Calculated properties

* the Σ3 (111)[1-10] symmetric tilt grain boundary in diamond-cubic Si: HSE06 (remark: from thin grains and few k-points, so it can be tenths of an eV off) computed band gap Eg 1.17 eV, highest occupied level minus bulk valence band maximum 0.04 eV, energy of the lowest empty state relative to the bulk conduction-band edge 0.09 eV